LC-ωPBE-D3(BJ)/SMD//B3LYP-D4 with no outer waters run on conversion of aqueous [Zn(H2O)6]²⁺ to [Zn(C6H5O)(H2O)5]⁺ by uptake of C6H5O⁻ and loss of H2O, ligand, in any protonation state: phenolate (remark: the same calculation in ωB97M-V/SMD missed its lab check; the method's mean absolute error on like measurements is 8.8 log units) finished: common logarithm of the equilibrium binding constant at 25 °C = 8.4
scalar-relativistic Hartree-Fock run on isolated Cr⁰–Ru⁰ atom pair, lowest electronic state found, relative to the separated-atom limit (remark: not checked against measurements) finished: energy relative to the separated atoms at R = 0.25 Å = 10772.1 eV, energy relative to the separated atoms at R = 0.3 Å = 7043.8 eV, energy relative to the separated atoms at R = 0.35 Å = 4710.5 eV, energy relative to the separated atoms at R = 0.4 Å = 3289.0 eV, energy relative to the separated atoms at R = 0.45 Å = 2360.7 eV, energy relative to the separated atoms at R = 0.5 Å = 1732.0 eV
transition-state theory on r²SCAN-D4//PBE0-D3(BJ) run on gas-phase reaction Al(tBu)3 + HF → Al(tBu)2F + isobutane (remark: not checked against measurements; the reactants first form a complex; the barrier from the reactants' complex may be much higher; at the collision or kT/h limit) finished: log10 of the rate per molecule in s⁻¹ at a co-reactant partial pressure of 100 Pa and 200 °C = 7.0
DFT-PBEsol run on Cu_6 cluster on Si(100)-(2×1) with H on both dimer atoms, one apiece, unreacted with the surface (remark: the same calculation in r2SCAN+rVV10 missed its lab check; rests on an intact structure that is metastable against reacting with the surface; the flat form isn't level) finished: energy of the heaped or upright form less the flat-lying form = 0.44 eV
DFT-PBEsol run on Al5Mo (No. 167) (remark: not checked against measurements) finished: energy of formation of a Schottky defect per formula unit in the dilute limit = 5.74 eV, formation energy of a well-separated antisite pair = 3.11 eV, Al Frenkel pair formation energy for well-separated defects = 5.39 eV
LAK on r²SCAN geometries run on a-InGaZnO4, O atom (bonded to 2 In and 1 Zn; to 2 In and 2 Zn without the defect; 2.70 Å from the defect) at interstitial H (charge +1; as a hydroxyl; nearest metals Zn at 2.5 Å, In at 2.6 Å, Ga at 3.0 Å, In at 3.0 Å and In at 3.2 Å) (remark: such values missed their lab check; a learned potential made the glass; includes a lasting rearrangement of the glass) finished: C_Q(¹⁷O) = 3.79 MHz
PBE0-D3(BJ)/SMD//B3LYP-D4 run on attack of OH⁻, accompanied by N(CH3)4⁺, that cleaves the Ge–Si bond of GeH2(SiH3)-SiH3 (a molecular model of SiGe) in water, adduct-free direct pathway, 1 M etchant as a preformed complex, 3 added explicit waters (remark: this method missed its lab check; the change with temperature is unreliable; ωB97M-V's barriers for Ge and SiGe are far above those from measured etch rates) finished: log10 of the per-bond transition state theory rate in s⁻¹ at 80 °C with 1 M preformed etchant complex = -5.1
harmonic transition-state theory on optB88-vdW//rev-vdW-DF2 run on the reaction CH3CH(CH3)NCHCH3* → CH3CH(CH3)NCCH3* + H* on Si-terminated CoSi2(111) (remark: the same calculation in rev-vdW-DF2 missed its lab check on barriers; the barrier may be too low, as DFT didn't follow the whole path) finished: 200 °C forward rate constant, log10(k/s⁻¹) = 8.3, 300 °C forward rate constant, log10(k/s⁻¹) = 9.3, 400 °C forward rate constant, log10(k/s⁻¹) = 9.9, lg(k_rev/s⁻¹) at 300 °C, site-normalised, unit coverages = 4.6, log10 of the reactive sticking coefficient at 300 °C = -0.1
transition-state theory on rev-vdW-DF2//r²SCAN+rVV10 run on Ru (0001), bare, reaction MoCl5 → MoCl4* + Cl* at a full inhibitor layer of acetylacetone (enol) (bound by Hacac → C5H7O2* + ½ H2; 2.5 per nm²), less one molecule per cell,, lateral cell area 1.57 nm², under 10 Pa of gas (remark: not checked against measurements; its electronic state is in doubt; with estimated vibrations) finished: decadic logarithm of the reverse reaction rate constant, k in s⁻¹, at 400 °C = 8.5, log10 of the fraction of impinging molecules that react at 400 °C = 0.0
HSE06 at r²SCAN's lattice run on monoclinic HfO2 (No. 14), nitrogen on the oxygen site adjacent to barium on the hafnium site, charge -1, at a 3-fold site of O, C1 symmetry, local vibrational mode: the only one, mainly a stretch of O-N (remark: its lab check passed, but had no case like this) finished: harmonic frequency = 946 cm-1
B2GP-PLYP-D3(BJ)//ωB97X-D3(BJ) run on gaseous ZrF(OH), name: fluoro(hydroxo)zirconium (remark: not checked against measurements) finished: VDE (anion) = 0.86 eV
ωB97M-V//r²SCAN+rVV10 run on amorphous Al2O3 with 7.2 F per nm², ligand transfer F* + SiHCl(CH3)2 → Cl* + SiHF(CH3)2, which hands Cl to a top Al atom (originally bonded to 2 O and 2 F), 1.11 nm² cell (remark: not checked against measurements; one patch of a glass that a learned potential made; the surface is metastable, as it has a lower form) finished: adsorption energy E_ads prior to reaction, with negative values for exothermic adsorption = -0.92 eV, reaction energy from the separated reactants to the separated products = -0.17 eV, E(adsorbed products) − E(separated reactants) = -0.59 eV, E_des(product) = 0.42 eV
RPBE//rev-vdW-DF2 run on CH3* + O* → CH2* + OH* on Ir(211) (remark: not checked against measurements) finished: ΔE_rxn (species adsorbed separately) = -0.13 eV
ωB97M-V//ωB97X-D3(BJ) run on gas-phase reaction TiBr4 + H2O2 → Ti(OOH)Br3 + HBr (remark: this method missed its lab check on activation energies) finished: enthalpy of activation at 298 K (singlet pathway, from separated reactants) = 19.6 kJ mol⁻¹
r²SCAN with half a core hole run on non-crystalline In-Ga oxide of metal composition In:Ga = 3:1, O atom (of a hydroxyl; neighbours In at 2.20 Å (which has 6 O), In at 2.27 Å (6 O), In at 2.37 Å (5 O); H at 0.977 Å; 0.98 Å from the defect) at interstitial H (charge +1; as a hydroxyl; nearest metals In at 2.5 Å, In at 2.7 Å, In at 2.7 Å, In at 2.9 Å and In at 3.2 Å) (remark: such values missed their lab check; a learned potential made the glass) finished: shift in the O K-edge absorption threshold with respect to the same atom without the defect = 2.45 eV, shift in the center of gravity of the O K-edge absorption relative to the same atom without the defect = 1.57 eV
B2GP-PLYP-D3(BJ)//ωB97X-D3(BJ) run on the gas-phase ion-pair formation e⁻ + Si(vinyl)F3 → Si(vinyl)F2⁺ + F⁻ + e⁻ (remark: not checked against measurements) finished: thermochemical threshold at 0 K = 11.01 eV
DFT-HSE06 run on α-quartz SiO2 (P3221), interstitial Si, charge +1, spin 1/2, about C1 symmetry, nucleus: O with 3 Si at 1.74 to 1.85 Å, 1.85 Å from the atom with the most spin (remark: the state is in doubt) finished: Np↑ − Np↓ in the atom's PAW sphere = 0.015 electrons
RPBE//r²SCAN+rVV10 run on bulk ZnCl2 crystal (Pna21), etch reaction ZnCl2(s) + C2H6(g) → ZnCl(C2H5)(g) + HCl(g) (remark: only r2SCAN+rVV10 has a lab check's verdict) finished: overall reaction energy, normalised to the number of atoms removed = 1.82 eV
DFT-PBEsol run on Mg-Si co-doped wurtzite GaN with 8.33% Mg and 8.33% Si on the cation sites, cell and ions relaxed to zero stress, single Ga40Mg4Si4N48 SQS cell (remark: the same calculation in HSE06 missed its lab check) finished: calculated band gap Eg (counting any defect levels) = 1.76 eV
PBE0-D3(BJ)//ωB97X-D3(BJ) run on gas-phase ion-pair formation e⁻ + GeHEt → GeEt⁺ + H⁻ + e⁻ (remark: not checked against measurements) finished: thermochemical threshold at 0 K = 9.03 eV
DFT-r2SCAN run on non-crystalline In-Zn oxide of metal composition In:Zn = 1:3, O atom (bonded to 1 In and 3 Zn at 1.95 to 2.25 Å), melt-quench model no. 3, without defects (remark: such values missed their lab check; a learned potential made the glass) finished: C_Q(¹⁷O) = -1.12 MHz, asymmetry parameter η of the electric field gradient tensor = 0.50
transition-state theory on rev-vdW-DF2//r²SCAN+rVV10 run on bare W(110), reaction [S]* + Ta(NtBu)(NMe2)3 → NMe2* + [S]Ta(NtBu)(NMe2)2 (Ta(NtBu)(NMe2)3 = (tert-butylimido)tris(dimethylamido)tantalum) at a full inhibitor layer of butanethiol (bound by BuSH → C4H9* + S* + ½ H2; 2.7 per nm²), less one molecule per cell,, 1.48 nm² cell, gas at 10 Pa (remark: not checked against measurements; with estimated vibrations) finished: log10 of the net turnover frequency in s⁻¹ at 150 °C, neglecting competing reactions = -29.0, log10 of the net turnover frequency in s⁻¹ at 250 °C, neglecting competing reactions = -23.1, log10 of the net turnover frequency in s⁻¹ at 350 °C, neglecting competing reactions = -19.1
harmonic transition-state theory on optB88-vdW//rev-vdW-DF2 run on SiCl3N(CH3)2* decomposition to N(CH3)2* + SiCl3* on an Si-terminated IrSi(011) slab with axes labelled so that b < a < c (remark: the same calculation in rev-vdW-DF2 missed its lab check on barriers; only an estimate, as no saddle converged; further bonds break past the saddle) finished: 200 °C forward rate constant, log10(k/s⁻¹) = 8.3, 300 °C forward rate constant, log10(k/s⁻¹) = 9.0, 400 °C forward rate constant, log10(k/s⁻¹) = 9.5, lg(k_rev/s⁻¹) at 300 °C, site-normalised, unit coverages = -1.3, log10 of the reactive sticking coefficient at 300 °C = -0.5
harmonic transition-state theory on RPBE//rev-vdW-DF2 run on AlH(CH3)Cl* → AlH(CH3)* + Cl* on Al/Ni-terminated NiAl(110) finished: 200 °C forward rate constant, log10(k/s⁻¹) = 6.3, 300 °C forward rate constant, log10(k/s⁻¹) = 7.4, 400 °C forward rate constant, log10(k/s⁻¹) = 8.3, lg(k_rev/s⁻¹) at 300 °C, site-normalised, unit coverages = 11.3, log10 of the reactive sticking coefficient at 300 °C = -0.3